Computed values

Q: What does r²SCAN give for Ta5ZrC6 (P-3m1)?
A: The volume is 11.4 Å³/atom.

Q: What does DFT-LDA give for Pb3HfNb2O9 (Cmmm) (+2% biaxial strain in the (100) plane, other dimensions held)?
A: The mean distance to the nearest neighbour is 2.192 Å, the shortest distance from O to its first shell of neighbours is 2.002 Å and the longest distance from O to its first shell of neighbours is 2.071 Å.

Task: estimate the GGA-PBEsol result for BiNaS2 (Fdd2).
Answer: formation energy -0.75 eV/atom

Task: estimate the GGA-PBE result for Cu5Ni3Pt2 (C2/m) (-3% uniaxial strain along [100]).
Answer: volume 12.3 Å³/atom